## rhombohedral Mg4GeSi [R-3m]
r2SCAN meta-GGA results
mean onsite force constant of the magnesium atoms: 74 N/m
mean onsite force constant of the germanium atoms: 112 N/m
mean onsite force constant of the silicon atoms: 114 N/m

## tetragonal CuGaGeS4 [I-4]
r2SCAN meta-GGA results
mean onsite force constant of the copper atoms: 65 N/m
mean onsite force constant of the gallium atoms: 180 N/m
mean onsite force constant of the germanium atoms: 245 N/m
mean onsite force constant of the sulfur atoms: 156 N/m